monoclinic NaTlFe₂O₄ (C2, monoclinic) / DFT-PBEsol / mean atomic volume: 17.5 Å^3/atom
CdTlAsSe (R3m) / DFT-r2SCAN / ρ_calc: 6.532 g/cc / mean nearest-neighbour distance: 2.665 Å / a-axis lattice constant: 4.391 Å / cell parameter along the c axis: 21.50 Å / ⟨dNN⟩ (Tl site, 4-fold coordination): 2.697 Å
rhombohedral BaIr₂Ru (R3m, rhombohedral) / PBEsol+DMFT / largest local d moment surviving at long times in the paramagnet: 0.321 Bohr magnetons / maximum short-time (τ = 0) d-shell moment: 1.575 Bohr magnetons / mass enhancement m*/m: 1.161
rhombohedral Sc₂Pd₃In₂ (R-3m, rhombohedral) / MACE-MPA-0 (machine-learned potential) / elastic modulus C44: 22.86 GPa / Poisson's ratio (Voigt–Reuss–Hill average): 0.343 / polycrystalline longitudinal elastic wave velocity vl: 4.020 km/s / polycrystalline shear wave velocity: 1.967 km/s / Debye temperature ΘD from the average sound velocity: 244.7 K